Computed values

| crystal | space group | system | theory | remark | workfunction [eV] |
|---|---|---|---|---|---|
| Au2Al | - | film with its surfaces parallel to the (001) planes, t ≈ 9 Å, outermost Au atoms replaced with In | PBEsol | - | 3.97 |
| Ag2GeO3 | Pmmn | (100) surface, 9.1 Å film | PBE | - | 5.33 |
| W | - | (110) film, about 13 Å thick | PBE | - | 4.84 |
| ZrSeTe | P3m1 | sheet, 3 layers | optB86b-vdW | doubtful | 5.05 |
| GaP | - | film with its surfaces parallel to the (0001) planes, t ≈ 13 Å, outermost Ga atoms replaced with In | PBEsol | - | 4.89 |
| TaWMoS6 | - | point defect Br_S (next to 1 Ta and 2 W) in a sheet, sublattice concentration 1/30 | PBEsol | doubtful | 5.74 |
| RuCuAl4 | P4/nmm | (100) surface, 8.3 Å film | PBE | - | 4.14 |
| MnCo2 | P-3m1 | (0001) surface, 5.9 Å film | r2SCAN | doubtful | 4.75 |
| TiTaCN | R3m | (11-20) surface, 9.2 Å film | r2SCAN | - | 3.54 |
| Re3N | P-6m2 | (11-20) surface, 7.0 Å slab | r2SCAN | - | 4.79 |
| RuIr | - | film with its surfaces parallel to the (110) planes, film thickness ~8 Å, {100}-oriented with respect to the parent cubic axes, Ag in place of the outermost Ir | PBEsol | - | 4.95 |
| L12 Fe3Pt | Pm-3m | (111) surface, 4.3 Å slab | PBE | - | 4.71 |